Computed values

1. lanthanum iridium silicide LaIrSi3 (I4mm, #107): PET-OMat-S (machine-learned potential) formation enthalpy -0.86 eV per atom
2. hafnium tin selenide HfSn3Se8 (P2/m, #10), nanosheet, 1 monolayer: PBE+D3(BJ) formation enthalpy -0.49 eV per atom
3. yttrium scandium indium nitride Y2ScInN4 (Cm, #8): GGA-PBE formation enthalpy -1.23 eV per atom
4. ordered Sn0.5Ge0.5 (P3m1, #156): r²SCAN formation enthalpy 0.10 eV per atom